Calculated properties

Formula & Case & Method & Remark & Mean length of the bonds involved in the stretch [Å] \\
\hline
InGaZnO$_{4}$ (amorphous, surface OH: 6.9 nm⁻²) & band of the Ga-O stretch of OH bonded to Ga (mixed with the bend of OH bonded to two Zn; the lower in wavenumber of 2 such; one mode per cell), computational cell 1.2 nm² in area & PBEsol & one small patch, and a learned potential made the glass & 1.829 \\